{"formula": "monoclinic SnZnAg2TeS3", "sg": "No. 8", "case": "n-type carriers", "xc": "HSE06 with spin–orbit coupling", "Seebeck coefficient at 600 K (doping 1e+18 per cm³) [μV/K]": -357, "Seebeck coefficient at 600 K (doping 1e+19 per cm³) [μV/K]": -174, "Seebeck coefficient at 600 K (doping 1e+20 per cm³) [μV/K]": -68}
{"formula": "monoclinic TaAlS4", "sg": "No. 10", "case": "n-type carriers", "xc": "HSE06 with spin–orbit coupling", "Seebeck coefficient at 600 K (doping 1e+18 per cm³) [μV/K]": -522, "Seebeck coefficient at 600 K (doping 1e+19 per cm³) [μV/K]": -377, "Seebeck coefficient at 600 K (doping 1e+20 per cm³) [μV/K]": -188, "Seebeck coefficient at 600 K (doping 1e+21 per cm³) [μV/K]": -51}
{"formula": "tetragonal ZnHgS2", "sg": "No. 115", "case": "mobile holes (h⁺)", "xc": "HSE06 with spin–orbit coupling", "Seebeck coefficient at 600 K (doping 1e+18 per cm³) [μV/K]": 621, "Seebeck coefficient at 600 K (doping 1e+19 per cm³) [μV/K]": 424, "Seebeck coefficient at 600 K (doping 1e+20 per cm³) [μV/K]": 234, "Seebeck coefficient at 600 K (doping 1e+21 per cm³) [μV/K]": 99}
{"formula": "orthorhombic ZnBaCl4", "sg": "No. 60", "case": "mobile holes (h⁺)", "xc": "r²SCAN with spin–orbit coupling", "Seebeck coefficient at 600 K (doping 1e+18 per cm³) [μV/K]": 742, "Seebeck coefficient at 600 K (doping 1e+19 per cm³) [μV/K]": 544, "Seebeck coefficient at 600 K (doping 1e+20 per cm³) [μV/K]": 350, "Seebeck coefficient at 600 K (doping 1e+21 per cm³) [μV/K]": 178}
{"formula": "monoclinic Ga2SrAs2", "sg": "No. 10", "case": "n-type carriers", "xc": "HSE06 with spin–orbit coupling", "Seebeck coefficient at 600 K (doping 1e+18 per cm³) [μV/K]": -413, "Seebeck coefficient at 600 K (doping 1e+19 per cm³) [μV/K]": -243, "Seebeck coefficient at 600 K (doping 1e+20 per cm³) [μV/K]": -159, "Seebeck coefficient at 600 K (doping 1e+21 per cm³) [μV/K]": -76}
{"formula": "tetragonal Zn2HgMg2Se5", "sg": "No. 119", "case": "n-type carriers", "xc": "r²SCAN with spin–orbit coupling", "Seebeck coefficient at 600 K (doping 1e+18 per cm³) [μV/K]": -350, "Seebeck coefficient at 600 K (doping 1e+19 per cm³) [μV/K]": -168, "Seebeck coefficient at 600 K (doping 1e+20 per cm³) [μV/K]": -50}
{"formula": "BaSr3Bi4O12", "sg": "P1", "case": "electrons", "xc": "HSE06 with spin–orbit coupling", "Seebeck coefficient at 600 K (doping 1e+18 per cm³) [μV/K]": -471, "Seebeck coefficient at 600 K (doping 1e+19 per cm³) [μV/K]": -279, "Seebeck coefficient at 600 K (doping 1e+20 per cm³) [μV/K]": -136, "Seebeck coefficient at 600 K (doping 1e+21 per cm³) [μV/K]": -59}
{"formula": "chalcostibite CuSbS2", "sg": "Pnma", "case": "electrons", "xc": "HSE06 with spin–orbit coupling", "Seebeck coefficient at 600 K (doping 1e+18 per cm³) [μV/K]": -702, "Seebeck coefficient at 600 K (doping 1e+19 per cm³) [μV/K]": -504, "Seebeck coefficient at 600 K (doping 1e+20 per cm³) [μV/K]": -308, "Seebeck coefficient at 600 K (doping 1e+21 per cm³) [μV/K]": -125}
{"formula": "BiTeCl", "sg": "P63mc", "case": "electrons", "xc": "HSE06 with spin–orbit coupling", "Seebeck coefficient at 600 K (doping 1e+18 per cm³) [μV/K]": -427, "Seebeck coefficient at 600 K (doping 1e+19 per cm³) [μV/K]": -236, "Seebeck coefficient at 600 K (doping 1e+20 per cm³) [μV/K]": -94}
{"formula": "monoclinic K2(HCO3)F·H2O", "sg": "No. 11", "case": "mobile holes (h⁺)", "xc": "HSE06 with spin–orbit coupling", "remark": "The holes are so heavy that they may hop rather than move in bands, which the calculation assumes", "Seebeck coefficient at 600 K (doping 1e+18 per cm³) [μV/K]": 827, "Seebeck coefficient at 600 K (doping 1e+19 per cm³) [μV/K]": 629, "Seebeck coefficient at 600 K (doping 1e+20 per cm³) [μV/K]": 430, "Seebeck coefficient at 600 K (doping 1e+21 per cm³) [μV/K]": 226}
{"formula": "orthorhombic AgLaBaTe2Se", "sg": "No. 63", "case": "mobile holes (h⁺)", "xc": "r²SCAN with spin–orbit coupling", "Seebeck coefficient at 600 K (doping 1e+18 per cm³) [μV/K]": 588, "Seebeck coefficient at 600 K (doping 1e+19 per cm³) [μV/K]": 392, "Seebeck coefficient at 600 K (doping 1e+20 per cm³) [μV/K]": 207, "Seebeck coefficient at 600 K (doping 1e+21 per cm³) [μV/K]": 69}
{"formula": "Mg2AlTaN4", "sg": "Pmn21", "case": "holes", "xc": "HSE06 with spin–orbit coupling", "Seebeck coefficient at 600 K (doping 1e+18 per cm³) [μV/K]": 756, "Seebeck coefficient at 600 K (doping 1e+19 per cm³) [μV/K]": 558, "Seebeck coefficient at 600 K (doping 1e+20 per cm³) [μV/K]": 363, "Seebeck coefficient at 600 K (doping 1e+21 per cm³) [μV/K]": 187}